Simulation summary

We ran r2SCAN meta-GGA on YCu$_2$Al$_3$ in P6/mmm and found that its elastic modulus c$_{11}$ is 198 GPa, its elastic modulus c$_{12}$ is 51.8 GPa, its elastic modulus c$_{13}$ is 64.3 GPa, its elastic modulus c$_{33}$ is 223 GPa and its elastic modulus c$_{44}$ is 87.6 GPa. We ran r2SCAN+rVV10 on C$_{34}$H$_{22}$N$_6$O$_{14}$Zn$_4$ in P$\bar{1}$ and found that its elastic modulus c$_{24}$ is -26.3 GPa, its elastic modulus c$_{25}$ is -1.2 GPa, its elastic modulus c$_{26}$ is -7.3 GPa, its elastic modulus c$_{34}$ is -14.9 GPa, its elastic modulus c$_{35}$ is -1.1 GPa and its elastic modulus c$_{36}$ is 3.9 GPa. We ran r2SCAN meta-GGA on Zr$_2$Fe$_3$Ga in P6$_3$/mmc and found that its elastic modulus c$_{11}$ is 252 GPa, its elastic modulus c$_{12}$ is 80.3 GPa, its elastic modulus c$_{13}$ is 66.5 GPa, its elastic modulus c$_{33}$ is 271 GPa and its elastic modulus c$_{44}$ is 57.7 GPa. When Y$_4$SbPTe$_2$ in P2/m is calculated with r2SCAN+rVV10, the elastic modulus c$_{44}$ is 59.7 GPa, the elastic modulus c$_{55}$ is 57.0 GPa, the elastic modulus c$_{66}$ is 46.3 GPa, the elastic modulus c$_{15}$ is -20.1 GPa, the elastic modulus c$_{25}$ is 21.3 GPa and the elastic modulus c$_{35}$ is -0.2 GPa.